Calculated properties

pristine RuAl (110) facet, S atom (in C4H9S; bonded to C, and to 2 Ru of the surface) of reacted BuSH (split into C4H9S (on Ru) and H (on Ru)), coverage 1.00 × 10¹⁴ cm⁻²; r²SCAN on r²SCAN+rVV10 geometries (remark: other products may be lower); S Bader charge (ground state): -0.34 e; QTAIM charge of S in the presence of the core hole, including the hole's charge: -0.34 e; core-hole-induced increase in the adsorbate's Bader electron count (overestimates CT): 0.81
interstitial H in amorphous In-Ga oxide (In:Ga = 1:1), mean over sites; DD-PBE0 (remark: a learned potential made the glass; leaves out levels buried in the valence band, so may be too shallow); occupied Kohn-Sham level of H relative to the CBM, charge state -1: -3.08 eV
atomic C coadsorbed with 5.9 preadsorbed N atoms per nm² on Ru(0001), 1.02 nm² surface supercell; rev-vdW-DF2; shortest C-Ru distance (adsorbate C, surface Ru): 1.89 Å
an isolated pair of neutral Tc atoms, lowest electronic state found, relative to the separate atoms; scalar-relativistic ωB97M-V (remark: not checked against measurements); interatomic potential at 0.3 Å: 10919.8 eV; interatomic potential at 0.35 Å: 7470.9 eV; interatomic potential at 0.4 Å: 5238.3 eV; interatomic potential at 0.45 Å: 3678.9 eV; interatomic potential at 0.5 Å: 2666.7 eV; interatomic potential at 0.6 Å: 1511.5 eV
reduced-density amorphous InGaZnO4 (ρ = 5.53 g cm⁻³), H atom (neighbours Ga at 1.65 Å (which has 3 O), Zn at 1.75 Å (3 O); nearest O at 2.69 and 2.75 Å; H at 2.27 Å) at an O vacancy holding two H (charge +1; as two H on metals; the missing O was bonded to 2 In, 1 Ga and 1 Zn; nearest metals Ga at 1.7 Å, Zn at 2.0 Å, In at 2.6 Å, In at 2.9 Å and Ga at 3.1 Å); LAK on r²SCAN geometries (remark: a learned potential made the glass; the structure isn't a minimum in HSE06; this form is never the stable one in HSE06); spin-up minus spin-down s-electron count in the atomic PAW sphere: 0.010 electrons
the reaction Ni(CH2CHCH2)(Cp)* → Ni(cyclo[CCHCHCHCH])(CH2CHCH2)* + H* on Al/Ni-terminated NiAl(110) precovered with 12.8 Al per nm², 0.94 nm² cell; harmonic transition-state theory on r²SCAN+rVV10//rev-vdW-DF2 (remark: the same calculation in rev-vdW-DF2 missed its lab check on clean surfaces' barriers); log10 of the rate constant of the forward reaction in s⁻¹ at 200 °C: 2.4; log10 of the rate constant of the forward reaction in s⁻¹ at 300 °C: 4.2; log10 of the rate constant of the forward reaction in s⁻¹ at 400 °C: 5.5; log10 of the reactive sticking coefficient at 300 °C: -6.7
CH3CH(CH3)OH adsorbed on Mo(110) precovered with 1.7 PhEt per nm², 1.75 nm² cell, PhEt: ethylbenzene; rev-vdW-DF2 (remark: this method missed its lab check on clean surfaces; the search may have missed a lower arrangement of the layer); adsorption energy ΔE_ads (exothermic negative): -0.83 eV
gas-phase reaction RuCp2 + SiH(OSiH3)3 → RuHCp + Si(OSiH3)3(cyclo[CHCHCHCHCH]), second reactant: a molecular model of a hydride; surface modeled: silica; r²SCAN-D4//ωB97X-D3(BJ) (remark: not checked against measurements); singlet TS enthalpy at 298 K with respect to the isolated reactants (step 1 of 2): 126.3 kJ/mol
process e⁻ + Si2H3 → SiH2⁻ + SiH (DEA, gas phase), parent molecule: disilenyl radical; B2GP-PLYP-D3(BJ)//ωB97X-D3(BJ) (remark: not checked against measurements); thermodynamic threshold energy at 0 K: 1.43 eV
β-Si3N4(0001) with 6.0 OH and 6.0 NH per nm², carrying the product of O-H* + MoO2Br2 → O-MoO2Br* + HBr, reaction MoO2Br* + H2 → MoHO2* + HBr, 1.50 nm² cell; r²SCAN+rVV10 (remark: the reference surface relaxed to a lower form; the slab has a lower form); H–Br separation at the saddle point for the bond that forms: 1.63 Å; Mo–H separation at the saddle point for the bond that forms: 1.81 Å; interatomic H–H distance at the TS for a bond that breaks: 1.10 Å; Mo–Br separation at the saddle point for the bond that breaks: 2.94 Å; lower limit on the imaginary-mode wavenumber at the TS: 231 cm⁻¹; zero-point correction to the activation energy measured from the separated reactants: 0.08 eV
process e⁻ + MgI(NH2) → MgI⁻ + NH2 (DEA, gas phase); ωB97M-V//ωB97X-D3(BJ) (remark: not checked against measurements); thermodynamic threshold energy at 0 K: 1.76 eV
a free-standing (001) film of 6 cation layers cut from monoclinic (P21/c) HfO2, at -3% biaxial strain, bare; one-shot HSE06 on r²SCAN+rVV10 orbitals and geometries (remark: not checked against measurements; the k-mesh can miss a band edge); ionisation energy (mean of both faces): 8.51 eV; electron affinity χ (two-surface average): 2.93 eV; theoretical band gap (counting any surface states): 5.57 eV
SiCl2 adsorbed on Si-terminated tetragonal MoSi2(112); rev-vdW-DF2; ΔZPE of adsorption: 0.05 eV; net adsorbate charge (Bader partitioning of the electron density): -0.12 e; work function change upon adsorption at one adsorbate per 1.24 nm²: 0.35 eV; wavenumber of the stiffest harmonic adsorbate mode: 506 cm⁻¹
bulk ZrF4 (space group C2/c), etch reaction ZrF4(s) + 3 Hhfac(g) → ZrF(hfac)3(g) + 3 HF(g); ωB97M-V//r²SCAN+rVV10 (remark: only r2SCAN+rVV10 has a lab check's verdict); overall reaction energy per atom removed: 1.98 eV
Zr4Al3 (space group P6/mmm), averaged over orientations, single crystal with fully diffuse surfaces; RPBE + a Boltzmann size-effect model (remark: not checked against measurements; its bulk resistivity comes from a calculation that missed its lab check); square-wire resistivity at 295 K and 5 nm linewidth: 67.3 micro-ohm cm; square-wire resistivity at 295 K and 10 nm linewidth: 47.3 micro-ohm cm; square-wire resistivity at 295 K and 20 nm linewidth: 37.3 micro-ohm cm; square-wire resistivity at 295 K and 50 nm linewidth: 31.7 micro-ohm cm
dissociation of adsorbed CH3CH2CH2C into adsorbed CH3CH2CHC and an adsorbed H atom on Al-terminated γ-TiAl(110); harmonic transition-state theory on optB88-vdW//rev-vdW-DF2 (remark: the same calculation in rev-vdW-DF2 missed its lab check on barriers); log10 of the rate constant of the forward reaction in s⁻¹ at 200 °C: 4.1; log10 of the rate constant of the forward reaction in s⁻¹ at 300 °C: 5.6; log10 of the rate constant of the forward reaction in s⁻¹ at 400 °C: 6.7; log10 of the site-normalized backward rate constant in s⁻¹ at unit coverages, 300 °C: 4.3
alpha-Al2O3 (space group R-3c), interstitial Rh, net spin 0 μB at charge +3 and 1 μB at charge +2, in a metastable form at charge +2; DD-r²SCAN; configuration coordinate displacement ΔQ for the +3/+2 transition: 1.50 amu^½ Å; largest single-atom relaxation between charge states +3 and +2: 0.19 Å
aqueous [Si(C2O4)2(OH)(H2O)]⁻, octahedral, singlet, ligand bound by 4 carboxyl O; ligand, in any protonation state: oxalate; B3LYP-D4/C-PCM with no outer waters; distance from the most positive H to its bonded O atom: 0.974 Å; zero-point vibrational energy: 255.0 kJ/mol; CN(Si): 6
dissociation of SiHBr2I into SiBr2I and H in the gas phase; B2GP-PLYP-D3(BJ)//ωB97X-D3(BJ) (remark: not checked against measurements); 0 K bond dissociation energy: 3.54 eV
gaseous SnMe(tBu), name: (tert-butyl)(methyl)tin; ωB97M-V//ωB97X-D3(BJ) (remark: not checked against measurements); AEA: 0.89 eV
Al0.83Sc0.17N (wurtzite), Gd content 4.17% of cation sites, no applied stress, one SQS realization with cell contents Al38Sc8Gd2N48; DFT-LDA (remark: not checked against measurements); a: 3.191 Å; c: 4.993 Å
bixbyite In2O3 (space group Ia-3), S on O's site, net spin 0 μB at charge +2 and 1 μB at charge +1; r²SCAN + one-dimensional multiphonon theory with HSE06 coupling (remark: one charge is never the lowest (negative U); from an extrapolated curve; other routes probably dominate; such values missed their lab check badly, and real capture can be far faster); direct multiphonon electron capture cross-section at room temperature, charge state +2: 1.3e-19 cm²
otherwise clean GaAs(001)-β2(2×4), reaction AsH2* + H* → AsH* + H2(g) (elimination from an adsorbed fragment; the group's H leaves with the other site's H) at a threefold atom at the trench's edge and the dimer atom that it bears (Ga-AsH2 and As-H), 2.55 nm² cell; RPBE//r²SCAN+rVV10 (remark: not checked against measurements; the path's product lies well above the lowest); reverse activation energy from the adsorbed products: 0.15 eV
Ru on Ta's site in amorphous TaN, mean over sites; PBEsol on r²SCAN geometries (remark: not checked against measurements; a learned potential made the glass; some hops don't start from their lowest state; sites were chosen for an easy hop of the host's atom); Em into a neighbouring V_Ta: 0.59 eV
gas-phase dissociation GeH(NMe2)⁻ → GeH⁻ + NMe2; ωB97M-V//ωB97X-D3(BJ) (remark: not checked against measurements); E_diss at 0 K: 2.43 eV
antipolar HfO2 (orthorhombic, Pbca, No. 61) with cation-site occupancies of 3.12% La and 3.12% Sc and a compensating O-site vacancy fraction of 1.56%, no applied stress, one SQS realization with cell contents Hf30LaScO63; DFT (PBEsol) (remark: not checked against measurements); pseudocubic lattice parameter, shortest axis: 4.998 Å; intermediate pseudocubic lattice parameter: 5.070 Å; longest edge of the pseudocubic cell: 5.228 Å
an N vacancy near the interface of Si3N4 on the polar faces of GaN, 6.0 Å into the GaN from interface 2, the N face, (000-1), of GaN against Si3N4, total charge +2, reaction: H in the N vacancy → the vacancy + H on a nearby anion; r2SCAN meta-GGA (remark: one path at one site in one model; the products have a lower arrangement; only H's modes are counted; not checked against measurements); ZPE correction to Ea,fwd with ordinary hydrogen (protium): 0.003 eV; zero-point energy contribution to the forward reaction barrier for deuterium: 0.002 eV; ΔZPE‡_rev (H): -0.151 eV; zero-point correction to the reverse barrier with deuterium: -0.107 eV; ZPE(final state) − ZPE(initial state), H isotope: 0.154 eV; ΔE_ZPE (reaction, D): 0.109 eV
amorphous In-Ga-Zn oxide (In:Ga:Zn = 5:1:6), O atom (bonded to 1 In and 3 Zn at 1.93 to 2.17 Å), defect-free, quenched sample 3; LAK on r²SCAN geometries (remark: such values missed their lab check; a learned potential made the glass); ¹⁷O C_Q: -1.97 MHz
process e⁻ + ZrF(NH2) → ZrF⁻ + NH2 (DEA, gas phase); ωB97M-V//ωB97X-D3(BJ) (remark: not checked against measurements; a ground state's spin is unsure); thermodynamic threshold energy at 0 K: 3.41 eV
α-cristobalite SiO2(101) with 4.9 single silanols per nm², reaction O-Sn(NMe2)3* → O-SnH(NMe2)2* + MeN=CH2 (β-hydride elimination; following O-H* + Sn(NMe2)4 → O-Sn(NMe2)3* + HNMe2; the grafted Sn is bonded to one O of the surface), 1.63 nm² cell; r²SCAN+rVV10 (remark: other bonds change too); ZPE(separated products) − ZPE(initial state): -0.20 eV
Si-rich hydrogenated amorphous silicon nitride (a-SiN:H, 13 at.% H, Si52N56H16 supercell), reaction Si-N + HF → Si-F + H-N of one molecule with one Si-N bond, at one 1.79 Å bond picked for a low product, with the attacked Si bonded to 3 N and 1 Si, and the leaving N to 3 Si at angles of 111° and 128° to the bond; r²SCAN on r²SCAN+rVV10 geometries (remark: the same calculation in r2SCAN+rVV10 missed its lab check on reaction energies; the glass is a bond-switching model); energy of reaction from the separated gas molecule and glass, negative when energetically favored: -1.75 eV
gaseous Ru(O2CH)⁺, triplet, cation of: (formato)ruthenium; r²SCAN-D4//ωB97X-D3(BJ); ΔE_elec (quintet − triplet): 0.19 eV